DFT results

When IrAsF6 (space group R-3) is calculated with mBEEF, the average volume per atom is 13.5 Å³ per atom.
When SiO2 (space group P212121) is calculated with r²SCAN, the length of lattice vector a is 6.934 Å, the cell length b is 7.056 Å, the unit-cell parameter c is 7.057 Å, the theoretical density is 2.312 g/cm3, the mean NN distance is 1.612 Å and the minimum first-shell distance around Si is 1.612 Å. As measured, SiO2 (hexagonal quartz-like) has a density of 2.65 g/cm³.